Calculated properties

tetragonal MgCu2TiS4 (space group #82); PBEsol; elastic constant C44: 22.60 GPa; highest zone-centre vibration of the computed cell: 409.1 cm⁻¹; Poisson's ratio (Hill average): 0.396; longitudinal speed of sound in a polycrystal: 5.438 km/s; transverse speed of sound in a polycrystal: 2.253 km/s; elastic Debye temperature: 283.3 K